Crystal; Space group; Method; Refractive index; Birefringence
Ba8Sr2Mg2Ga2OsTa2W3O30; Immm; r2SCAN+U, of the electrons alone, at long wavelengths; 2.537; 0.741